Calculations on the reaction O-H* + Si2H6 → O-SiH2(SiH3)* + H2 on a-HfO2 with an OH site density of 6.7 sites/nm² (1.19 nm² cell, gas at 10 Pa) with transition-state theory on rev-vdW-DF2//r²SCAN+rVV10 (remark: this method missed its lab check on sticking probabilities; one patch of a glass that a learned potential made) yield a lg(r_net / s⁻¹) per site, competing pathways excluded, T = 150 °C of -3.1, a lg(r_net / s⁻¹) per site, competing pathways excluded, T = 250 °C of -2.6, a lg(r_net / s⁻¹) per site, competing pathways excluded, T = 350 °C of -2.2 and a lg(r_net / s⁻¹) per site, competing pathways excluded, T = 450 °C of -1.9.